{"compound": "In2Ga2Se3Te", "space_group": "#8", "system": "+2% (100) biaxial strain", "method": "HSE06+D3(BJ)", "computed band gap [eV]": 0.77}